Formula	Symmetry	Case	Theory	Result
MgLuPdAg	F-43m	-	PBEsol	lowest optical phonon at the zone centre (negative if imaginary) 82.24 cm⁻¹; electron-phonon coupling constant λ 0.499; electrons' mean free path at 300 K 6.667 nm
KLaTi2O6	C2/m	-1% uniaxial strain along [010]	MACE-MPA-0 (machine-learned potential)	energy relative to the unstrained cell 0.730 meV/atom; uniaxial stress, positive in tension -1.358 GPa